gaseous YCp, name: (cyclopentadienyl)yttrium / PBE0-D3(BJ)//ωB97X-D3(BJ) (remark: not checked against measurements) / anion vertical detachment energy: 0.58 eV
gaseous Si(vinyl)F3, name: trifluoro(vinyl)silane / r2SCAN-D4//ωB97X-D3(BJ) (remark: not checked against measurements; the ion is at best metastable) / anion vertical detachment energy: 0.47 eV
gaseous AlH(NMe3), name: hydrido(trimethylamine)aluminium / B2GP-PLYP-D3(BJ)//ωB97X-D3(BJ) (remark: not checked against measurements; more diffuse functions might bind the anion more; the ion is at best metastable) / anion vertical detachment energy (the anion is in loosely held pieces): 0.19 eV
gaseous ZrCl(OMe), name: chloro(methoxo)zirconium / ωB97M-V//ωB97X-D3(BJ) (remark: not checked against measurements) / anion vertical detachment energy: 1.16 eV
gaseous Fe(CO)4(CNMe), name: tetracarbonyl(methyl isocyanide)iron / r2SCAN-D4//ωB97X-D3(BJ) (remark: not checked against measurements) / anion vertical detachment energy (the anion is in loosely held pieces): 3.54 eV
gaseous SiF3(NH2), name: aminotrifluorosilane / B2GP-PLYP-D3(BJ)//ωB97X-D3(BJ) (remark: not checked against measurements; the ion is at best metastable) / anion vertical detachment energy: 1.68 eV
gaseous Si(iPr)F3, name: trifluoro(isopropyl)silane / CCSD(T)//ωB97X-D3(BJ) (remark: not checked against measurements; the ion is at best metastable) / anion vertical detachment energy: 1.59 eV
gaseous RhCp(CNMe), name: (cyclopentadienyl)(methyl isocyanide)rhodium / PBE0-D3(BJ)//ωB97X-D3(BJ) (remark: not checked against measurements) / anion vertical detachment energy: 1.58 eV
gaseous (SiMeCl2)2, name: 1,1,2,2-tetrachloro-1,2-dimethyldisilane / CCSD(T)//ωB97X-D3(BJ) (remark: not checked against measurements) / anion vertical detachment energy: 1.96 eV
gaseous SiBr(NMe2)3, name: bromotris(dimethylamino)silane / ωB97M-V//ωB97X-D3(BJ) (remark: not checked against measurements; the ion is at best metastable) / anion vertical detachment energy: 1.77 eV
gaseous Cu(acac)(NH3), name: (acetylacetonato)(ammine)copper / PBE0-D3(BJ)//ωB97X-D3(BJ) (remark: not checked against measurements; the ion is at best metastable) / anion vertical detachment energy (the anion is in loosely held pieces): 1.07 eV
gaseous Ta(O)H, name: hydridooxotantalum / r2SCAN-D4//ωB97X-D3(BJ) (remark: not checked against measurements) / anion vertical detachment energy: 1.24 eV
gaseous Co(O)H2, name: dihydridooxocobalt / CCSD(T)//ωB97X-D3(BJ) (remark: not checked against measurements; a ground state's spin is unsure; spin-contaminated) / anion vertical detachment energy: 2.31 eV
gaseous VI4, name: vanadium tetraiodide / B2GP-PLYP-D3(BJ)//ωB97X-D3(BJ) (remark: not checked against measurements; spin-contaminated; probably a little low, as the bonds to iodine come out too short) / anion vertical detachment energy: 3.82 eV
gaseous InMe3(PMe3), name: trimethyl(trimethylphosphine)indium / r2SCAN-D4//ωB97X-D3(BJ) (remark: not checked against measurements; the ion is at best metastable) / anion vertical detachment energy (the anion is in loosely held pieces): 1.21 eV
gaseous AlH3(thf), name: trihydrido(tetrahydrofuran)aluminium / r2SCAN-D4//ωB97X-D3(BJ) (remark: not checked against measurements; the ion is at best metastable) / anion vertical detachment energy (the anion is in loosely held pieces): 1.44 eV